First-principles data

According to r2SCAN+SOC, a (100)-oriented PtTe5 surface (P2/m) (film thickness 5.1 Å) has a work function of 4.93 eV.
According to r2SCAN meta-GGA, Ge2Sn3C3 (Pm) has a DOS near EF (about ±0.4 eV) of 0.060 states/eV per atom.
According to HSE06 hybrid DFT, TaTi2Nb12 (I4/m) has a calculated energy band gap of 0.00 eV.
According to r2SCAN meta-GGA, a neutral K-site vacancy in KSO4 (P-1) (cell size N_atoms = 24) has a total spin moment per cell of 1 μ_B and a maximum atom-resolved spin moment of 0.357 μ_B.
At the DFT (PBEsol) level, Co2Ni7 (P-31m) shows a magnetic moment per atom of 0.87 μB/atom.
According to DFT (PBEsol), a (001)-oriented Fe2Pd8Al surface (C2/m) (film thickness 17.4 Å) has a DOS near EF (about ±0.2 eV) of 0.725 states/eV per atom, a spin polarisation in the vicinity of the Fermi level of -45.03 % and a maximum atom-resolved spin moment of 3.336 μ_B.
According to HSE06 hybrid DFT, Cd substituting for Ca in Ca3TlN (Pm-3m) (1 in 24) (remark: doubtful) has a DOS near EF (about ±0.4 eV) of 0.530 states/eV per atom.
According to HISS, a (110)-oriented EuHg surface (Pm-3m) (film thickness 5.4 Å) (remark: doubtful) has a DOS near EF (about ±0.2 eV) of 0.672 states/eV per atom.
According to MS0, a neutral Rh-on-Hf antisite in Hf2V3Rh (R-3m) (24-atom cell, from the pure elements) (remark: doubtful: it includes the strain energy of another functional's geometry) has a defect formation energy of 0.87 eV.
At the PET-OMat-S (machine-learned potential) level, W substituting for Cr in VCr4Al (F-43m) (substitution level 1/16) shows a ΔE_sub of 0.88 eV.
According to optB88-vdW, Au2BrI (P4_2cm) (remark: without LO-TO splitting) has a highest optical phonon frequency at Γ of 216 cm⁻¹.
According to r2SCAN+D3(BJ)-ATM, Ca2Pt7GaP3 (I-4m2) has a DOS near EF (about ±0.4 eV) of 0.318 states/eV per atom.
At the DD-r2SCANH level, Ge substituting for Al in AlSBr (C2/m) (substitution level 1/12) shows a calculated HOMO-LUMO gap of 2.062 eV, a total spin moment per cell of 1 μ_B and a maximum atom-resolved spin moment of 0.206 μ_B.
According to HSE06 hybrid DFT, Mg6RhAg2 (P-3m1) (remark: doubtful: it includes the strain energy of another functional's geometry) has a formation enthalpy of -0.23 eV per atom.
At the r2SCAN meta-GGA level, a (001)-oriented Zr8Si surface (I4/mmm) (film thickness 6.3 Å) shows a mean nearest-neighbour (NN) spacing of 2.950 Å, a z_max − z_min of the slab's atomic positions of 4.359 Å and a minimum distance between any two atoms of 2.891 Å.
According to HSE06 hybrid DFT, PbSnPo2 (R-3m) has a cell volume per atom of 35.5 Å³/atom.
According to DFT (PBEsol), a (110)-oriented FrInO2 surface (I-42d) (film thickness 15.7 Å) has a γ_surf of 0.70 J/m^2.
According to r2SCAN meta-GGA, Cr substituting for Mn in a sheet of CaMnCl4 (substitution level 1/6) has a lattice parameter a of 3.899 Å, a unit cell dimension b of 6.712 Å, a thickness between the outermost atoms of 3.108 Å, an average distance from the dopant site to its 6 nearest neighbors of 2.575 Å and an areal strain based on area per atom of 0.093 %.
According to r2SCAN+D4, P substituting for Se (site 1 of 4) in In3GaSe4 (P-6m2) (substitution level 1/24) (remark: doubtful) has a total spin moment per cell of 0.125 μ_B and a maximum atom-resolved spin moment of 0.039 μ_B.
According to r2SCAN meta-GGA, the (101) surface of YHfCu4 (P4/mmm) (9.3 Å film) has a mean nearest-neighbour (NN) spacing of 2.588 Å, a z_max − z_min of the slab's atomic positions of 7.629 Å and a minimum distance between any two atoms of 2.459 Å.
At the DFT-LDA level, a neutral Ni-site vacancy in NpNi2Si2 (I4/mmm) (cell size N_atoms = 40) shows a DOS near EF (about ±0.4 eV) of 1.748 states/eV per atom, a total spin moment per cell of 0.001 μ_B and a maximum atom-resolved spin moment of 3.143 μ_B.
According to GAM, Al5P2AsSb2 (R3m) has a hole conductivity effective mass (directional harmonic mean) of 0.278 m0.
According to DFT (PBEsol), a neutral In-on-Zr antisite (site 1 of 2) in Zr3In (I4/mmm) (36-atom cell) has a DOS near EF (about ±0.4 eV) of 0.941 states/eV per atom.
According to DFT (PBEsol), Cs2KInBr4 (I4/mmm) has a cell volume per atom of 41.2 Å³/atom.
According to r2SCAN+rVV10, LaCrCl3F3 (Fmm2) has a magnetic moment per atom of 0.38 μB/atom.
According to DFT (PBEsol), Zn substituting for Au in BaAuGe (P6_3/mmc) (substitution level 1/8) has a DOS near EF (about ±0.4 eV) of 0.701 states/eV per atom.
At the DFT (PBEsol) level, In2Te (P-3m1) shows a DOS near EF (about ±0.4 eV) of 0.361 states/eV per atom.
According to HSE06 hybrid DFT, S substituting for N (site 2 of 8) in ScInN2 (R3m) (substitution level 1/24) (remark: doubtful: the k-mesh, or the interpolation on it, may be too coarse) has a calculated maximum bandgap in the neighbourhood of the Fermi energy of 1.619 eV.
According to r2SCAN meta-GGA, the (11-20) surface of HgGa4As4S (R3m) (8.0 Å film) has an E_vac − E_VBM of 5.47 eV.
According to r2SCAN meta-GGA, a (10-10)-oriented Nb2Cu3Al surface (P6_3/mmc) (film thickness 12.8 Å) has a γ_surf of 2.13 J/m^2.
According to r2SCAN+SOC, a neutral Al-site vacancy (4-fold site) in SrAl3Si (I4mm) (45-atom supercell, referenced to the pure elements) (remark: doubtful: it includes the strain energy of another functional's geometry) has a defect formation energy of 0.47 eV.
According to DFT (PBEsol), Sc2VAsO8 (I-4m2) has a cell volume per atom of 11.6 Å³/atom.